DFT results

* SiN:H (amorphous, H content 20 at.%, model Si₄₄N₆₂H₂₆), one CO molecule, transition-state geometry, bottleneck of one supercell, Si6N6 ring, centered 0.84 Å from the nearest atom of the pristine host, shortest guest–host distance 1.89 Å for C···H: r2SCAN+rVV10 (remark: the glass is a bond-switching model; for the intact gas, which may also react with the glass) guest harm. vib. freq. (highest, glass fixed) 1930 cm-1, 2nd highest guest harmonic frequency in the frozen-host approximation 430 cm-1, harmonic wavenumber ν̃ of the 3rd highest guest mode in a rigid glass matrix 360 cm-1, rigid-host harmonic frequency ω of guest mode 4 (in descending order of frequency) 310 cm-1, rigid-host harmonic frequency ω of guest mode 5 (in descending order of frequency) 270 cm-1
* amorphous indium gallium zinc oxide with an atomic ratio of In:Ga:Zn = 1:2:1, Ga atom (neighbours O at 1.84, 1.87 and 1.95 Å; nearest metal Zn at 2.94 Å; 1.9 Å from the defect) with the most spin in its sphere at an O vacancy (charge +1; the missing O was bonded to 3 Ga; nearest metals Ga at 1.8 Å, Ga at 1.9 Å, Ga at 2.1 Å, Zn at 2.7 Å and Ga at 3.6 Å): r2SCAN meta-GGA (remark: not checked against measurements; a learned potential made the glass; this method's Ga and In couplings were 30 to 70% too small in two measured radicals; the isotropic part lacks core polarization; this form is never the stable one in HSE06) isotropic component of the ⁶⁹Ga hyperfine coupling tensor 2720 MHz, principal value of A(⁶⁹Ga) with the smallest magnitude 2639 MHz, principal value of A(⁶⁹Ga) with the second-largest magnitude 2642 MHz, principal ⁶⁹Ga hyperfine coupling constant of largest magnitude 2879 MHz
* dissociative ionization of gas-phase RuBr₂(CO)₄ by electron impact to give RuBr(CO)₄⁺ + Br + 2e⁻: B2GP-PLYP-D3(BJ)//ωB97X-D3(BJ) (remark: not checked against measurements) reaction threshold energy from thermochemistry at 0 K 10.28 eV
* hexagonal Ba₃Al₅ [No. 194], structure optimized with r2SCAN: r2SCAN + spin-orbit coupling (ρ₀λ)_a, constant mean free path 40.7 ×10⁻¹⁶ Ω m², (ρ₀λ)_c, constant mean free path 25.8 ×10⁻¹⁶ Ω m², resistivity × mean free path (constant MFP, based on direction-averaged conductivity) 34.1 ×10⁻¹⁶ Ω m²
* LaAlO₃ with the perovskite structure, pseudomorphic (001) layer, biaxial strain ε_∥ = +1%, Imma: HSE06 on r2SCAN+rVV10 geometries (remark: not checked against measurements) computed electronic band gap 5.0 eV
* pristine Mo(110) compared to a-SiO₂ with a surface OH density of 4.1 per nm², initial uptake of bis(ethylbenzene)molybdenum after the inhibitor pyridine (100 Pa; a layer with a one-molecule gap in each cell wherever it stays), precursor pressure of 10 Pa: transition-state theory on optB88-vdW//r2SCAN+rVV10 (no better than guessing on published processes) (remark: r2SCAN+rVV10 missed its lab check on sticking probabilities; first steps on ideal surfaces, not a film's selectivity; one patch of a glass that a learned potential made; the limits are for a further step that takes 1 s or no time; the slab has a lower form; this approach missed its lab check on selectivity; uptake on Mo(110) is rough; uptake on SiO2 is rough) lower limit of log_10[R_uptake(Mo(110))/R_uptake(SiO₂)] at 150 °C -14.7, lower limit of log_10[R_uptake(Mo(110))/R_uptake(SiO₂)] at 250 °C -11.1, lower limit of log_10[R_uptake(Mo(110))/R_uptake(SiO₂)] at 350 °C -9.3, maximum log10 ratio of uptake rates, Mo(110) over SiO₂, at 150 °C (upper bound) -11.6, maximum log10 ratio of uptake rates, Mo(110) over SiO₂, at 250 °C (upper bound) -6.8, maximum log10 ratio of uptake rates, Mo(110) over SiO₂, at 350 °C (upper bound) -3.5
* bixbyite In₂O₃, Bᵢ migration, path: the lowest for long-range travel, charge +3: HSE06 hybrid DFT (remark: a rival form or path lies close; not checked against measurements) migration volume ΔV_m = ∂E_m/∂P -1.2 Å^3, minimum ∂E_m/∂ε_biax over orientations, (001) plane, tensile strain positive -85 meV/%, highest slope of migration energy vs. tensile biaxial strain in the (001) plane among hop orientations 81 meV/%, minimum strain derivative of the migration barrier over orientations, uniaxial stress along [110] (tensile strain positive) -51 meV/%, maximum strain derivative of the migration barrier over orientations, uniaxial stress along [110] (tensile strain positive) 106 meV/%
* gas-phase reaction GeH3F → GeH2F + H: ωB97M(2)//PBE0-D3(BJ) bond dissociation energy at 298 K (as an enthalpy) 355.5 kJ/mol
* amorphous InGaZnO4 of low density (5.24 g/cm³), Ga atom (bonded to 4 O at 1.81 to 1.89 Å) (the lower in coupling of 2 such), defect-free, quenched sample 2: LAK on r2SCAN geometries (remark: such values missed their lab check; a learned potential made the glass) ⁷¹Ga quadrupolar coupling constant C_Q -8.9 MHz
* a-Al₂O₃ with F coverage of 7.2 nm⁻², O atom (bonded to H and C; donating an H bond to F) of intact adsorbed HCOOH, θ = 0.90 nm⁻²: r2SCAN ΔSCF on r2SCAN+rVV10 geometries (remark: not checked against measurements; one small patch, and a learned potential made the glass; the surface is metastable, as it has a lower form; less sure, as electrons probably drifted into a level that the hole pulls down) BE(O 1s) − BE(O 1s of O bonded to H and C in gaseous HCOOH) 0.65 eV, final-state (screening) part of the O 1s shift (relative to O bonded to H and C in gaseous HCOOH) -1.17 eV
* TiN(001)/a-ZrO₂/TiN(001) stack, O atom (bonded to 2 Zr at 1.99 to 2.16 Å and 1 Ti at 2.03 Å; 2.0 Å into the amorphous ZrO2 from the electrode's outer plane) in a stack: PBEsol ΔSCF on r2SCAN geometries (remark: atoms' shifts narrowly missed their lab check; one small model of the interface; the stack has a lower, rebuilt form; the oxide's binding energies are probably too high) oxygen 1s photoelectron binding energy E_b below the Fermi level, calibrated to one experimental reference line 530.51 eV
* single gas-phase pair of neutral He and Lu atoms, lowest-energy state found, separate α and β spatial orbitals: scalar-relativistic r2SCAN number of spin-up minus spin-down electrons with the atoms 0.25 Å apart 3, number of spin-up minus spin-down electrons with the atoms 0.3 Å apart 3, number of spin-up minus spin-down electrons with the atoms 0.35 Å apart 3, number of spin-up minus spin-down electrons with the atoms 0.4 Å apart 3, number of spin-up minus spin-down electrons with the atoms 0.45 Å apart 3, number of spin-up minus spin-down electrons with the atoms 0.5 Å apart 1
* hexagonal BN [No. 186], I_1 stacking fault on (0001): LDA on r2SCAN geometries electron potential energy discontinuity at the fault, positive if higher on the cation-face side -0.042 eV
* free-standing (-111) slab of monoclinic (P21/c) ZrO₂ with 5 cation layers, replacement of 3 O by 2 N at an areal density of 1 per 44 Å² on each face: r2SCAN+rVV10 (remark: not checked against measurements) interlayer relaxation between cation layers 1 and 2 relative to the bulk (numbered from the surface, averaged over both faces) -2.1 %, interlayer relaxation between cation layers 2 and 3 relative to the bulk (numbered from the surface, averaged over both faces) 0.6 %
* AlMe3 adsorbed on Ge(100)-(2×1), with one SH and one H on each dimer, and every SH on the same side of the row, molecular adsorption, coverage 0.78 nm⁻²: rev-vdW-DF2//r2SCAN+rVV10 (remark: not checked against measurements; at best metastable, as a reacted form is lower in r2SCAN+rVV10) E_ad with ½ E(Al2Me6) as the gas-phase reference -0.25 eV
* AlN (11-20) surface, otherwise clean, reaction H* + H* → H2(g) (recombinative desorption) at two bonded surface atoms (Al-H and N-H), 1.07 nm² surface cell: RPBE//r2SCAN+rVV10 (remark: r2SCAN+rVV10 missed its lab check on barriers) activation energy 1.47 eV, activation energy of the reverse reaction starting from the adsorbed products 0.87 eV